Calculated properties

| Compound | Space group | System | Method | Surface energy γ [J/m^2] |
|---|---|---|---|---|
| rhombohedral InAl3BAs5(11-20) slab | #160 | thickness t = 3.9 Å | PET-OMAD-S (machine-learned potential) | 0.49 |